freestanding HfO$_{2}$ membrane with (100) faces and 6 cation layers, derived from the monoclinic P21/c polymorph, 1 H$_{2}$O adsorbed on each surface per 27 Å² cell by r²SCAN+rVV10 (remark: not checked against measurements) => (d_1,2 − d$_{bulk}$)/d$_{bulk}$ for cation planes numbered from the surface (mean over both sides of the slab) 0.1 %, (d_2,3 − d$_{bulk}$)/d$_{bulk}$ for cation planes numbered from the surface (mean over both sides of the slab) 0.0 %, (d_3,4 − d$_{bulk}$)/d$_{bulk}$ for cation planes numbered from the surface (mean over both sides of the slab) -0.2 %
a Si dangling bond (backed by three Si) near the interface of HfSiO4 on Si(001), 0.6 Å into the Si from interface 1, the upper (001) face of Si against HfSiO4, total charge 0, reaction: Si• + H2O → Si-OH + H by hybrid DFT (HSE06) (remark: one path at one site in one model; the released atom ends up bonded, not free; an end point may not be fully relaxed; the path dips below its end; the products have a lower arrangement; not checked against measurements) => E$_{FS}$ relative to neutral DB + H$_{2}$O(g) 0.22 eV
Si0.5Ge0.5(100)-(2×1), with one H on each dimer atom, surface Si atom (bonded to H and Si, and to 2 O of the adsorbate; 0.4 Å above the adsorbate-free surface's top heavy atom) beside reacted O3 (split into O (on Si) and O2 (on Ge and Si)), coverage 0.82 per nm² by PBEsol ΔSCF on r²SCAN+rVV10 geometries (remark: one random arrangement of the alloy; other products may be lower) => Si 2p3/2 XPS binding energy referred to the vacuum level of the surface before adsorption and calibrated to a single measured peak 105.68 eV, Si 2p3/2 binding energy shift relative to the substrate peak 1.60 eV
Gd-substituted polar orthorhombic Hf$_{0.5}$Zr$_{0.5}$O$_{2}$ with Gd on 6.25% of cation sites and 1.56% of the O sites vacant to compensate it, (001) film, 0% biaxial strain, Hf$_{15}$Zr$_{15}$Gd$_{2}$O$_{63}$ SQS cell, homogeneous polarization switching via Pbcm with O crossing the cation planes by DFT (LDA) (remark: not checked against measurements) => polarization switching barrier 145.3 meV per formula unit, energy difference between the reversed and initial states at fixed dopant positions 3.3 meV per formula unit, switched charge density along c divided by two (P$_{s}$) 66.3 μC/cm2
adsorbed CH$_{3}$CCH on Al/Ni-terminated NiAl(110) by detailed balance with unit sticking on rev-vdW-DF2 (remark: this method missed its lab check on binding energies) => desorption rate constant at 200 °C, log10(k/s⁻¹) -3.4, desorption rate constant at 300 °C, log10(k/s⁻¹) 0.2, desorption rate constant at 400 °C, log10(k/s⁻¹) 2.7
H-covered Ru(0001) (θ = 1 ML, fcc sites), C atom (bonded to H and 2 N; C-N 1.32 to 1.34 Å) of intact adsorbed 1,2,4-triazole, adsorbed at an areal density of 0.99/nm² by r²SCAN on r²SCAN+rVV10 geometries (remark: a charge-transfer final state, so the main line may lie higher) => Bader atomic charge q(C) in the core-hole final state, hole charge counted -0.24 e, Bader electrons gained by the adsorbate upon core-hole creation (overestimates the charge transfer) 0.72
amorphous In-Ga-O with In:Ga = 1:2, O atom (bonded to 1 In and 2 Ga; 3.27 Å from the defect) at an O vacancy (charge 0; the missing O was bonded to 4 In; nearest metals In at 1.9 Å, In at 2.1 Å, In at 2.2 Å, Ga at 3.3 Å and In at 3.6 Å) by DFT (r2SCAN) (remark: not checked against measurements; a learned potential made the glass; with the core hole its sign may differ) => initial-state chemical shift of the O 1s binding energy from its mean in the defect-free film 0.09 eV, ΔE$_{B}$(O 1s, initial state) with respect to the same site in the defect-free cell -0.06 eV
elementary step NH$_{3}$* + F* → NH$_{2}$* + HF* on Ir(211) by rev-vdW-DF2 (remark: not checked against measurements) => ΔE$_{r}$ (each adsorbed species calculated separately) 0.24 eV
Mo(110)-(2×1) with 0.5 ML of O in threefold hollow sites, surface Mo atom (bonded to H, O and 10 Mo, and to Cl of the adsorbate; 1.1 Å below the adsorbate-free surface's top heavy atom) beside reacted HCl (split into Cl (on Mo) and H (on Mo)), adsorbed at an areal density of 0.89/nm² by r²SCAN+rVV10 (remark: other products may be lower) => molybdenum–hydrogen bond length 2.08 Å, molybdenum–oxygen bond length 2.08 Å, length of the shortest molybdenum–molybdenum bond 2.68 Å, longest Mo-Mo bond distance 3.19 Å, d(Mo–Cl_ads) 2.49 Å
wurtzite GaN with Gd on 8.33% of the cation sites, (0001) film at -2% biaxial strain, one quasi-random Ga44Gd4N48 cell by DFT (r2SCAN) (remark: not checked against measurements) => v$_{L}$ along c at constant D 7.54 km/s
clean TiN(100) slab, surface Ti atom (bonded to 5 N, and to Cl of the adsorbate; level with the adsorbate-free surface's top heavy atom) beside reacted SiMe3Cl (split into C3H9Si (on N and Ti) and Cl (on Ti)), adsorbed at an areal density of 0.86/nm² by r²SCAN ΔSCF on r²SCAN+rVV10 geometries (remark: its lab check passed, but had no case like this; other products may be lower) => Ti 2p3/2 binding energy shift relative to the substrate peak 0.42 eV, initial-state component of the Ti 2p3/2 binding energy shift with respect to the substrate line 0.51 eV, final-state component of the Ti 2p3/2 CLS (referenced to the substrate line) -0.09 eV
aqueous-phase silicon–oxygen bond scission by HF$_{2}$⁻ in silicon oxynitride modeled as the Si(NH$_{2}$)$_{3}$-OSiH$_{3}$ cluster, microsolvated by 3 extra waters, 1 mol/L etchant, associative route, not the most favorable path found by PBE0-D3(BJ)/SMD//B3LYP-D4 (remark: this method missed its lab check) => Gibbs free energy barrier at 25 °C (largest rise from the reactants or any preceding minimum) 87.1 kJ/mol
diamond cubic Si in Fd-3m, Zn on Si's site next to interstitial C, charge -1, spin 1/2, about C2v symmetry, nucleus: Si with 1 Zn at 2.29 Å and 3 Si at 2.32 to 2.33 Å, 3.5 Å from the atom with the most spin, mean of 2 alike by PBEsol on HSE06 geometries (remark: a lower, rearranged state exists; the isotropic part lacks core polarization) => isotropic hyperfine constant a(²⁹Si) -58.9 MHz, axial component b of the ²⁹Si hyperfine tensor (A∥ = a + 2b) -4.61 MHz
gas-phase reaction Ni(EtCp)2 → Ni(cyclo[C(CH2)CHCHCHCH])(EtCp) + CH3 by a collision-limit estimate on r²SCAN-D4//PBE0-D3(BJ) with Lindemann falloff (remark: not checked against measurements) => log k upper limit (base 10, k in s⁻¹) at 300 °C and 100 Pa N$_{2}$ -4.2
electron-impact cracking of IrO$_{2}$(OH) gas to IrO(OH)⁺ + O + 2e⁻ by PBE0-D3(BJ)//ωB97X-D3(BJ) (remark: not checked against measurements) => 0 K thermochemical threshold energy 14.13 eV
GaN(0001) with a full mixed monolayer on the first-layer Ga atoms (75% NH$_{2}$, 25% NH$_{3}$), band of the Ga-N stretch of NH2 bonded to Ga (mixed with the torsion of NH2 bonded to Ga; motion of the slab's own bonds; 10 modes per cell), in-plane cell area of 1.0 nm² by DFT (PBEsol) (remark: the slab has an unscreened polarization field) => intensity-weighted average harmonic wavenumber 539 cm^-1
4H-silicon carbide, point defect Cu$_\text{C}$, polytype 4H, site C(k), defect charge +3, Cu off-site after relaxation by DFT (PBEsol) (remark: from a small supercell, whose images affect the defect strongly) => d(Cu–Si) for the nearest Si atom among the neighbours of Cu and of its original site 2.27 Å, k$_{stretch}$(Cu–Si) for the Si closest to Cu among those adjacent to it or to its initial site 7.0 eV/Å², interatomic distance from Cu to each of its 2nd to 4th nearest Si among the neighbours of Cu and of its original site 2.30 Å, radial force constant for the 2nd to 4th shortest Cu–Si contacts (counting Si atoms neighbouring Cu or its unrelaxed site) 5.8 eV/Å²
polar orthorhombic (Pca21) Hf0.5Zr0.5O2 with Mn on 3.12% of the cation sites and compensating vacancies on 1.56% of the O sites, stress-free, one quasi-random Zr16Hf15MnO63 cell, uniform polarization reversal with oxygen crossing the cation planes, through Pbcm by r²SCAN+rVV10 => mean anion displacement between the two polarization states, relative to the cations 0.695 Å, average effective charge carried by an anion during switching -2.01 e
beta-silicon nitride in P6$_{3}$/m, point defect Zn$_\text{Si}$, ground-state structure at each charge state q by hybrid DFT (HSE06) (remark: the supercell may bias an open shell's anisotropy; not checked against measurements) => algebraically smallest eigenvalue of P$_{ij}$, the elastic dipole tensor, in the 0 charge state (positive if the crystal expands) 10.2 eV, median of the three elastic dipole tensor eigenvalues for the defect with charge 0 (positive when the crystal tends to expand) 13.9 eV, maximum eigenvalue of the elastic dipole tensor P$_{ij}$ for q = 0 (positive = expansive) 20.1 eV
titanium trialuminide (TiAl$_{3}$) in I4/mmm, point defect Co$_\text{Al}$, lowest-energy inequivalent site by optB86b-vdW on r²SCAN geometries (remark: not checked against measurements) => defect formation energy of dissolved Co, chemical potentials fixed by bulk Co and bulk Al 0.88 eV
aqueous conversion of [WF5(OH)] (octahedral, singlet) to [WF5(OH)(H2O)] (pentagonal bipyramidal, singlet), stoichiometry completed with H₂O(l) by LC-ωPBE-D3(BJ)/SMD//B3LYP-D4 with no outer waters (remark: not checked against measurements) => standard Gibbs free energy change at 25 °C 32.6 kJ/mol
polar orthorhombic (Pca21) HfO2 with La on 6.25% of the cation sites, Y on 6.25% of the cation sites and compensating vacancies on 3.12% of the O sites, stress-free, one quasi-random Hf28La2Y2O62 cell by r²SCAN+rVV10 => direction-averaged clamped-strain static permittivity 23.1, low-frequency dielectric constant along [100], the long axis, at constant strain 19.8, ε$_{b}$ at fixed strain (static) 23.1, ε$_{33}$^S (static, polar axis c) 26.5
As2Se3 in C2/m, interstitial Cu by DD-RSH-CAM (remark: a lower state may be missing; less sure for a partly filled d or f shell; this method missed its lab check) => (1+/1−) transition level above the valence band 0.74 eV, (1+/1−) transition level below the conduction band 0.19 eV
gas-phase DEA channel C$_{2}$F$_{5}$COF + e⁻ → CF$_{2}$CFO + CF$_{3}$⁻, parent molecule: pentafluoropropionyl fluoride by B2GP-PLYP-D3(BJ)//ωB97X-D3(BJ) (remark: not checked against measurements) => 0 K thermochemical threshold energy 1.85 eV
gaseous (CF3)2CO, name: hexafluoroacetone by ωB97X-D3(BJ) => C-F bond length (min.) 1.325 Å, r$_{max}$(C–F) 1.337 Å, carbon–carbon bond length 1.555 Å, carbon–oxygen bond length 1.188 Å
hydrogenated a-SiCN containing 39 atom % H (Si$_{36}$N$_{22}$C$_{28}$H$_{54}$ supercell), reaction Si-CH3 + H2S → Si-SH + CH4 of one molecule with one Si-CH3 bond, average of 3 typical bonds by r²SCAN+rVV10 (remark: barely checked against measurements; the glass is a bond-switching model; probably about 0.2 eV too low, to judge by coupled cluster on molecules) => transition state energy E$_{TS}$ (referenced to the free gas and pristine glass) 2.02 eV, activation barrier ΔE‡ referenced to the molecule's most stable precursor state at the bond 2.35 eV
gaseous GeCl3(NSi2H6), NSi2H6: disilylamido by PBE0-D3(BJ) => dipole moment 1.61 D, orbital energy of the HOMO -8.25 eV, theoretical HOMO–LUMO gap 6.41 eV, ZPVE 161.5 kJ/mol, S⦵(298 K) 460 J/(mol K), harmonic IR peak position of the most intense band 923 cm^-1
gas-phase dissociative electron attachment e⁻ + BCl(OEt) → B(OEt)⁻ (as loosely held pieces) + Cl by ωB97M-V//ωB97X-D3(BJ) (remark: not checked against measurements) => 0 K thermochemical threshold energy 2.25 eV
hydroxylated β-Ga2O3(010), with 5.8 terminal OH and 5.8 bridging OH per nm², reaction O-H* + O-Sn(NMe2)3* → (O)2Sn(NMe2)2* + HNMe2 (later ligand exchange; following O-H* + Sn(NMe2)4 → O-Sn(NMe2)3* + HNMe2; the grafted Sn is bonded to one O and one OH of the surface), 1.37 nm² cell by transition-state theory on RPBE//r²SCAN+rVV10 (remark: r2SCAN+rVV10 missed its lab check on barriers; a higher saddle may lie on the way; the products lie above the transition state) => log k (base 10, s⁻¹) relative to the beginning of the reaction pathway, T = 100 °C 10.4, log k (base 10, s⁻¹) relative to the beginning of the reaction pathway, T = 200 °C 10.8, log k (base 10, s⁻¹) relative to the beginning of the reaction pathway, T = 300 °C 11.1, log k (base 10, s⁻¹) relative to the beginning of the reaction pathway, T = 400 °C 11.3
PH$_{3}$/Ge(100)-(2×1) with OH and H on opposite ends of each dimer and every OH on the same side of the row, associative (non-dissociative) adsorption at 0.78 nm⁻² by r²SCAN+rVV10 => deformation energy of the substrate 0.03 eV, adsorbate preparation energy 0.01 eV, adsorbate-surface interaction energy E$_{int}$ at the adsorbed geometry -0.38 eV, non-local van der Waals contribution to the adsorption energy -0.12 eV, change in vibrational zero-point energy (ZPE) due to adsorption 0.05 eV, maximum adsorbate vibrational wavenumber (harmonic approximation) 2449 cm^-1
bare (0001)-oriented cobalt surface, ordered monolayer of the amine C6H7N (R-NH2 → RNH2*, R = phenyl), packing density 3.81 molecules/nm², 2 per supercell by r²SCAN+rVV10 on rev-vdW-DF2 geometries (remark: not checked against measurements) => energy change per molecule on reaction of the gas with the uncoated surface (negative if energy is released) -1.13 eV, φ (uncoated substrate) 5.11 eV
dissociative electron ionisation of an isolated HfO(OH) molecule into HfO⁺, neutral OH and 2 outgoing electrons by B2GP-PLYP-D3(BJ)//ωB97X-D3(BJ) (remark: not checked against measurements) => 0 K thermochemical threshold energy 12.47 eV